{"compound": "half-reaction [MoOF(OH)3(H2O)]⁻(aq) + e⁻ ⇌ [MoF(OH)5]²⁻(aq)", "method": "LC-ωPBE-D3(BJ)/SMD//B3LYP-D4 with no outer waters and a literature proton hydration energy", "remark": "the same calculation in ωB97M-V/SMD missed its lab check; the method's mean absolute error on like measurements is 0.44 V", "E°_red (vs. SHE) [V]": -1.24}
{"compound": "α-cristobalite SiO2(101) with 4.9 single silanols per nm²", "system": "C atom (in C6H20Hf2N3O3; bonded to 3 H and N; one of 6 alike) of the adsorbed product of the step Hf-O-H* + Hf(NMe2)4 → Hf-O-Hf(NMe2)3* + HNMe2 (earlier: HfCl4 binds at O-H and loses Cl as HCl, then H2O replaces the grafted group's Cl with OH, releasing HCl (three times)), coverage 0.61 per nm²", "method": "PBEsol ΔSCF on r2SCAN+rVV10 geometries", "remark": "not checked against measurements; the product may have lower forms", "core-level C 1s binding-energy shift relative to C bonded to 3 H and N in gaseous Hf(NMe2)4, a mean over 8 such atoms [eV]": -0.20}
{"compound": "A-La2O3", "system": "Si at the La position complexed with N at the O position, charge +1, spin 1/2, on the O site with 6 La at a mean 2.73 Å, about Cs symmetry, nucleus: La with 6 O at 2.37 to 2.68 Å and 1 N at 2.69 Å, 2.69 Å from the atom with the most spin, mean of 2 alike", "method": "HSE", "remark": "this charge is never the stable one; the isotropic part lacks core polarization", "lanthanum-139 principal hyperfine constant closest to zero [MHz]": -10.0, "principal ¹³⁹La hyperfine coupling of second-largest magnitude [MHz]": -17.7, "eigenvalue of the ¹³⁹La hyperfine interaction tensor with the largest absolute value [MHz]": -20.8}
{"compound": "the aqueous oxidation of the Si-Si bond of Si(SiH3)F2-SiH3 (a cluster model of silicon) by H2O2", "system": "6 further explicit waters, etchant at 1 mol/L, multistep oxidation", "method": "ωB97M-V/SMD//B3LYP-D4", "remark": "this method missed its lab check", "G(reactant complex) − G(separated reactants) at 25 °C [kJ/mol]": 23.8, "free energy of the adduct intermediate relative to the isolated reactants at 25 °C [kJ/mol]": 29.6, "Gibbs free energy of TS2 (Si–O bond formation, Si–Si and O–O bond cleavage, 2 H transfers) relative to the separated reactants at 25 °C [kJ/mol]": 64.2, "Gibbs free energy of the product complex relative to the separated reactants at 25 °C [kJ/mol]": -530.1}
{"compound": "P-doped GaN (P63mc, 2.78% of N sites substituted, 1.2×10²¹ cm⁻³)", "system": "periodic dopants in charge state q = 0, undoped lattice parameters from r2SCAN, w/o SOC", "method": "HSE06 on r2SCAN geometries", "remark": "not checked against measurements", "electron–dopant scattering potential (rms matrix element × cell volume) for states 0.61 Å⁻¹ apart and 1.21 eV from the band edge [eV Å³]": 26}
{"compound": "Ge(110) whose top Ge atoms each carry one H, after 1.5 O per nm² have adsorbed", "system": "removal of one surface atom as Ge(g), in-plane supercell area: 1.36 nm2", "method": "HSE06//r2SCAN+rVV10", "remark": "not checked against measurements; an upper bound", "removal energy at the easiest site found, with any ligands taken from the surface [eV]": 5.56}
{"compound": "polar orthorhombic (Pca21) Hf0.5Zr0.5O2 with Y on 9.38% of the cation sites and V on 9.38% of the cation sites", "system": "stress-free, one quasi-random Hf13Zr13Y3V3O64 cell, single domain, axis 1 the long one and 3 along the polarization as counted from fluorite", "method": "r2SCAN+rVV10", "remark": "not checked against measurements; the polar phase is strongly distorted; uncertain, as one strain is very soft; functionals disagree widely", "piezoelectric strain constant d33 [pm/V]": -15.4}
{"compound": "F incorporated interstitially just under the mixed Ni–Si termination of NiSi(010)", "system": "axes b < a < c, weakest-bound F of an adlayer of 10.4 atoms/nm² (6 per cell) moved below the surface to its most stable site 2.15 to 4.3 Å deep, other F atoms left on the surface", "method": "rev-vdW-DF2", "remark": "a whole plane shifted sideways, so it may depend on the slab's size; metastable, as a structure with a displaced host atom lies lower", "ν_min(F) (lowest of 3 modes, fixed host) [cm^-1]": 183, "F vib. freq. (fixed host, 2nd highest of 3 modes) [cm^-1]": 263, "F vib. freq. (fixed host, max. of 3 modes) [cm^-1]": 532}
{"compound": "O-substituted TiN(100) (5.6 O per nm² on N sites), initially bare", "system": "recoil ejection of TiO from the surface, TiO (bridging ligands included) kicked normal to and out of the surface, 3 Ti-N, 1 Ti-O and 4 O-Ti bonds to the surface, Ti lying 0.27 Å below the top atom, 0.71 nm² lateral cell, 0 K", "method": "PBEsol on r2SCAN geometries", "remark": "not checked against measurements", "unrelaxed removal energy of neutral TiO (all atoms fixed) [eV]": 12.55}
{"compound": "amorphous ternary oxide containing indium and zinc in a mole ratio of 1 to 2", "system": "O atom (bonded to 4 Zn; 2.62 Å from the defect) at an O vacancy holding two H (charge 0; as two H on metals; the missing O was bonded to 1 In and 3 Zn; nearest metals Zn at 1.8 Å, In at 1.8 Å, Zn at 2.2 Å, Zn at 2.7 Å and In at 3.2 Å)", "method": "HSE06 on r2SCAN geometries", "remark": "such values missed their lab check; a learned potential made the glass", "¹⁷O quadrupolar coupling constant C_Q [MHz]": -1.72}
{"compound": "bare β-Ga2O3(010)", "system": "etch step *OH + *OH → *O + H2O(g) (H2O forming from OH and a neighbouring OH; once the site has reacted with 2 HCl), 1.37 nm² cell", "method": "RPBE//r2SCAN+rVV10", "remark": "not checked against measurements; a higher saddle may lie on the way; the initial surface may have a lower form; the saddle covers only a later part of the step; the saddle covers only part of the step; the surface is metastable, as it has a lower form", "backward barrier from the surface-bound products [eV]": 0.57}
{"compound": "amorphous Si2N2O with surface concentrations [NH2] = 1.7 nm⁻², [OH] = 3.4 nm⁻² and [NH] = 3.4 nm⁻²", "system": "etch step (*O)SiF3 + HF(g) + HF(g) → *OH + HF(g) + SiF4(g) (HF breaking the last Si-O back bond, with a second HF as the proton's relay; once the site has reacted with 2 HF; the site also has a dative bond to *NH2), at the Si (initially F 1.64/1.64/1.67 Å, N 1.75 Å, O 1.77 Å) where the 1.77 Å bond breaks, 1.18 nm² cell area", "method": "HSE06-D3(BJ)//r2SCAN+rVV10", "remark": "not checked against measurements; its edge-sharing tetrahedra may be unusually reactive; one patch of a glass that a learned potential made; one site of one small amorphous model; the reference surface relaxed to a lower form; the surface is metastable, as it has a lower form", "E(separated products) − E(separated reactants) [eV]": -0.21}
{"compound": "Al(N(CH3)2)2Br adsorbed on Al-terminated D0₂₃-ZrAl3(110)", "method": "detailed balance with unit sticking on optB88-vdW//rev-vdW-DF2", "remark": "the same calculation in rev-vdW-DF2 missed its lab check on binding energies", "log10 of the thermal desorption rate constant k_des in s⁻¹ at 200 °C": -11.8, "log10 of the thermal desorption rate constant k_des in s⁻¹ at 300 °C": -6.3, "log10 of the thermal desorption rate constant k_des in s⁻¹ at 400 °C": -2.5}
{"compound": "4-layer GaS with stacking sequence AbbA-BccB-CbbC-AccA", "system": "anion positions in capital letters, lowest atomic plane first", "method": "r2SCAN+rVV10", "remark": "not checked against measurements", "layer 1 character of the conduction-band minimum (bottom layer = 1) [%]": 9, "layer 2 character of the conduction-band minimum (bottom layer = 1) [%]": 41, "layer 3 character of the conduction-band minimum (bottom layer = 1) [%]": 41, "layer 4 character of the conduction-band minimum (bottom layer = 1) [%]": 9}
{"compound": "elementary step H2* + F* ⟶ HF* + H* on F-precovered Ru(0001) at 11.8 F per nm²", "system": "periodic surface cell of 1.02 square nanometres", "method": "harmonic transition-state theory on RPBE//rev-vdW-DF2", "remark": "an adsorbed state may be short-lived", "300 °C reverse rate constant per site at unit coverages, log10(k/s⁻¹)": -5.0}
{"compound": "cubic C", "space_group": "#227", "system": "(311) face, 18.2 Å slab model cut between planes separated by 0.80 Å, positions optimized in a (1×1) cell, carbon site 0.91 Å deeper than the outermost atom", "method": "r²SCAN", "outward displacement from the ideal bulk position [Å]": 0.06, "lateral displacement relative to the bulk-terminated position [Å]": 0.04, "q_Bader [e]": 0.04, "minimum C-C distance [Å]": 1.49}
{"compound": "clean bixbyite-type In2O3(111)", "system": "etch step *OH + *OH → *O + H2O(g) (H2O forming from OH and a neighbouring OH; once the site has reacted with 2 HBr), lateral cell size: 1.78 nm²", "method": "r2SCAN+rVV10", "remark": "not checked against measurements; the initial surface may have a lower form; the product is barely a minimum", "reaction energy, products adsorbed (before desorption) [eV]": 1.51}
{"compound": "zinc-blende InP", "space_group": "F-43m", "system": "Si on In's site next to interstitial H, charge +1, spin 1/2, about C3v symmetry, nucleus: H with 1 P at 1.58 Å and 1 Si at 1.75 Å, part of the defect, 1.58 Å from the atom with the most spin", "method": "r2SCAN on HSE06 geometries", "remark": "this charge is never the stable one", "isotropic component of the ¹H hyperfine tensor [MHz]": -76.7, "axial component b of the ¹H hyperfine tensor (with A∥ = a + 2b) [MHz]": 26.3, "spin-up minus spin-down electron count in the atom's Voronoi cell [electrons]": 0.147}
{"compound": "the reaction SiH2I2* → SiH2I* + I* on Si-terminated PtSi(011) (axes b < a < c) precovered with 3.8 CH3 per nm²", "system": "1.58 nm² cell", "method": "harmonic transition-state theory on optB88-vdW//rev-vdW-DF2", "remark": "the same calculation in rev-vdW-DF2 missed its lab check on clean surfaces' barriers", "lg(k_fwd/s⁻¹) at 200 °C": 10.8, "lg(k_fwd/s⁻¹) at 300 °C": 11.1, "lg(k_fwd/s⁻¹) at 400 °C": 11.3, "300 °C reverse rate constant per site at unit coverages, log10(k/s⁻¹)": -2.1, "base-10 logarithm of the reaction probability per incident gas molecule at 300 °C, if not blocked by the layer": -0.2}
{"compound": "amorphous ternary oxide containing indium and zinc in a mole ratio of 5 to 1", "system": "O atom (neighbours Zn at 1.96 Å (which has 4 O), In at 2.11 Å (5 O), In at 2.19 Å (6 O), In at 2.22 Å (6 O)), no defects, quench #3, broadening = 1 eV, energy calibrated to expt. ZnO peak", "method": "r2SCAN with half a core hole", "remark": "such values missed their lab check; a learned potential made the glass", "O K-edge absorption onset at a cross section of 0.25 Mb [eV]": 532.00, "center of gravity of the O K-edge absorption from 528 to 548 eV [eV]": 538.51, "position of the 1st of 3 absorption peaks at the O K edge [eV]": 534.3, "absorption peak position E_peak at the O K edge (peak 2 of 3) [eV]": 536.5, "oxygen K-edge NEXAFS peak position (3rd peak out of 3) [eV]": 538.5}
{"compound": "solid Fe(C13H12O) (C13H12O has SMILES [O-]C(CC[c-]1cccc1)=C1C=CC=C1)", "system": "crystalline molecular solid, P21/c symmetry, primitive-cell Z = 4", "method": "PBE0-D4//rev-vdW-DF2", "remark": "the same calculation in rev-vdW-DF2 missed its lab check on differences between like compounds", "ΔE_sub (static, no vibrations) [kJ/mol]": 101.8, "enthalpy of sublimation at 298 K, estimated as the static sublimation energy minus 2RT [kJ/mol]": 96.8, "van der Waals (D4) contribution to the static-lattice sublimation energy [kJ/mol]": 95.4}
{"compound": "alpha-Al2O3", "space_group": "R-3c", "system": "interstitial W, net spin 1 μB at charge -1 and 0 μB at charge -2", "method": "DD-r2SCAN", "remark": "one charge is never the lowest (negative U); such values missed their lab check", "luminescence band width at 0 K for capture of an electron by the defect with charge -1 [eV]": 0.69, "emission linewidth at 0 K for hole capture by the -2 charge state [eV]": 0.70}
{"compound": "amorphous HfO2 with 6.7 OH per nm²", "system": "surface O atom (bonded to Hf, and to Al of the adsorbate; 1.3 Å below the adsorbate-free surface's top heavy atom) beside the adsorbed product of the step O-H* + AlCl3 → O-AlCl2* + HCl, coverage 0.84 per nm²", "method": "r2SCAN on r2SCAN+rVV10 geometries", "remark": "one small patch, and a learned potential made the glass; the product may have lower forms", "ground-state q_Bader(O) [e]": -1.43, "atoms-in-molecules (AIM) charge on O with the core vacancy present and its charge counted [e]": -0.82}
{"compound": "a-Al3O3N", "system": "one Kr atom, at one cell's bottleneck, in a ring of 6 Al, 3 N and 3 O atoms, centred 1.59 Å from the nearest atom of the undisturbed glass, closest contact Kr to Al 2.43 Å", "method": "transition-state theory on r2SCAN+rVV10", "remark": "not checked against measurements; a learned potential made the glass; bonds of the glass change; one of the path's saddles is unconfirmed, so the barrier may be too low; a lower path may be missing; uncertain by an order of magnitude or more; a real film may be far more permeable", "log10(P in mol/m/s/Pa) for the given cell, dilute-gas regime, 25 °C": -128.4, "log10(P in mol/m/s/Pa) for the given cell, dilute-gas regime, 200 °C": -86.4, "log10(P in mol/m/s/Pa) for the given cell, dilute-gas regime, 400 °C": -65.0}
{"compound": "reaction of ZrF4 with SiH2Cl2 to form Zr(SiHCl2)F3 and HF in the gas phase", "method": "CCSD(T)//ωB97X-D3(BJ)", "remark": "not checked against measurements; the saddle lies below the separated products; its basis overbinds saddles with such heavy atoms, so the barrier is probably too low", "298 K activation enthalpy for the singlet channel measured from the separated-reactant asymptote [kJ/mol]": 202.4}
{"compound": "a Si vacancy near the interface of HfO2/SiO2 on Si(110)", "system": "4.4 Å into the Si from interface 1, the upper (110) face of Si against SiO2, at a site bonded to 4 Si", "method": "HISS", "remark": "one site in one model; one charge is only metastable; a nearby site is lower; a lower state of another sort isn't counted; the same calculation in HSE06 missed its lab check", "+2/+1 CTL with respect to the VBM of Si [eV]": -0.07}
{"compound": "the aqueous equilibrium [Pt(OH)4(H2O)2] + C2H4O2 ⇌ [Pt(C2H3O2)(OH)3(H2O)2] + H2O", "system": "ligand, in any protonation state: acetate", "method": "ωB97M-V/SMD//B3LYP-D4 with 12 explicit outer waters plus a DLPNO-CCSD(T) correction found without them", "remark": "not checked against measurements, and ωB97M-V/SMD's mean absolute error on binding constants is 2.5 log units", "log_10 K (25 °C)": 5.1}
{"compound": "4H-SiC(0001) with a single hydrogen atom chemisorbed on each first-layer Si atom", "system": "etch step (*C)3Si• + HF(g) → (*C)3SiF + H(g) (the dangling bond taking F from HF), lateral cell size: 0.98 nm²", "method": "r2SCAN+rVV10", "remark": "on the hexagonally stacked one of this polytype's two terraces; charges from the smooth valence density", "atoms-in-molecules charge on the reacting silicon atom in the transition structure [e]": 2.62, "atoms-in-molecules charge on the reacting fluorine atom in the transition structure [e]": -0.67, "atoms-in-molecules charge on the reacting hydrogen atom in the transition structure [e]": 0.05}
{"compound": "c-BN", "system": "Zn at the B position, charge 0, spin 1/2, about C3v symmetry, nucleus: N with 4 B at 1.55 to 1.57 Å, 5.36 Å from the atom with the most spin, mean of 3 alike", "method": "HSE", "site-projected net spin of p character (PAW sphere) [electrons]": 0.010}
{"compound": "a-InGaZnO (In:Ga:Zn = 2:1:1)", "system": "O atom (bonded to 2 In and 1 Ga; to 3 In and 1 Ga without the defect; 3.26 Å from the defect) at an O vacancy holding one H (charge -1; as H on metal; the missing O was bonded to 1 In, 2 Ga and 1 Zn; nearest metals Ga at 1.6 Å, Ga at 1.6 Å, Zn at 2.1 Å, In at 2.1 Å and In at 3.7 Å)", "method": "r²SCAN", "remark": "not checked against measurements; a learned potential made the glass; it may ionize in a larger cell; metals trap two of the electrons, and in HSE06 such forms are almost never as stable as charge +1; without the cell's charged background, about 0.2 eV higher per unit of positive charge; with the core hole its sign may differ", "O 1s binding energy shift without final-state effects, relative to the O average in the defect-free film [eV]": -0.02, "initial-state O 1s core-level binding energy shift relative to the same atom in the defect-free structure [eV]": -0.17}
{"compound": "GaF3(01-12) surface at a six-coordinate site", "system": "reaction Ga(NMe2)* + F* + Ga(NMe2)3(g) → Ga(NMe2)2* + GaF(NMe2)2(g) at a top Ga atom (originally bonded to 6 F), in-plane supercell area: 2.01 nm2", "method": "rev-vdW-DF2//r2SCAN+rVV10", "remark": "not checked against measurements; a state may be metastable", "ligand uptake energy (negative = exothermic) [eV]": -0.37}
{"compound": "aqueous-phase conversion of [Ge(OH)6]²⁻ to [Ge(C2H2O3)(OH)4]²⁻ with uptake of one C2H4O3 and release of 2 H2O", "system": "ligand, in any protonation state: glycolate", "method": "ωB97M-V/SMD//B3LYP-D4 with 12 explicit outer waters plus a DLPNO-CCSD(T) correction found without them", "remark": "not checked against measurements, and ωB97M-V/SMD's mean absolute error on binding constants is 2.5 log units", "log_10 K (25 °C)": 12.6}